{"compound": "Sc4CBiPb", "space_group": "Cmcm", "method": "N12", "remark": "doubtful: it includes the strain energy of another functional's geometry", "Sc4CPb2–Sc4CBi2 mixing energy (I4/mmm endmembers as reference) [meV atom⁻¹]": -8.156}